{"compound": "CuSbTeS", "space_group": "Pnma, No. 62", "method": "r2SCAN with independent particles and HSE06's gap, at long wavelengths", "long-wave birefringence by independent particles": 0.640, "long-wave refractive index by independent particles": 3.99}